According to r2SCAN, Co2Sc2Zr3 [C2/m] (at 6 GPa) has a unit cell dimension a of 10.87 Å, a unit-cell parameter b of 3.269 Å, a unit-cell parameter c of 7.974 Å, a volumetric mass density of 6.177 g/cm^3, an average distance from each atom to its closest neighbor of 2.563 Å and a minimum distance from Zr to its nearest neighbors of 2.517 Å.